Computed values

According to r²SCAN with broken-symmetry determinants, the negatively charged NV center in diamond at a strain of (−0.25%, −0.25%, 0%) has a singlet energy relative to the triplet of 0.29 eV.